First-principles data

## TiOsFeAl (space group F-43m)
PET-OMat-S (machine-learned potential) results
mean atomic volume: 13.5 Å3/atom

## C6FI2N3O6 (space group C2), uniaxial [001] strain of -2%
HSE06+D3 results
a-axis length: 11.25 Å
cell length b: 8.781 Å
length of lattice vector c: 6.246 Å
mass density: 2.614 g cm⁻³
average nearest-neighbor distance ⟨d_NN⟩: 1.372 Å
minimum distance from F to its nearest neighbors: 1.316 Å

## LiGaTe2 (lithium gallium telluride) (space group I4/mcm)
PET-MAD-S 1.6 (machine-learned potential) results
lowest optical phonon frequency at Γ (imaginary shown as negative): -93.37 cm-1

## Ir3CuAl4 (space group P2/m)
DFT-LDA results
remark: doubtful: it includes the strain energy of another functional's geometry
enthalpy of formation: -0.66 eV/atom

## ordered GaSe0.5S0.5 (space group R3m), ordered R3m structure with 50% unlike-atom pairs
HSE06+D3 results
relative energy E_rel (reference: P2/m ordering): 2.081 meV atom⁻¹

## ordered Cd0.5Hg0.5S0.25Te0.75 (space group R3m)
r²SCAN results
mean atomic volume: 33.0 Å3/atom

## ordered MnFe2Si0.5Ge0.5 (space group P4/mmm)
SevenNet-0 (machine-learned potential) results
bulk modulus: 212 GPa

## Co2CuPt (space group Pmmm)
DFT-LDA results
mean atomic volume: 11.6 Å3/atom

## V4TiC5 (space group R-3m), +2% biaxial strain in the (0001) plane
PET-OMAD-S (machine-learned potential) results
strain-induced change in total energy: 11.00 meV atom⁻¹
average in-plane stress (tensile positive): 9.759 GPa

## Al3CoNi (space group P3m1)
GGA-PBEsol results
mean atomic volume: 13.4 Å3/atom

## CFeGaLa2 (space group P4/mmm)
PBEsol+SOC results
density of states within about 0.2 eV of the Fermi energy: 0.698 states/eV per atom
largest atomic spin magnetic moment: 0.938 μ_B
largest orbital moment magnitude on any atom: 0.086 μ_B

## HgO8S2Sr (space group R-3)
HSE results
conduction-band effective mass: 0.86 mₑ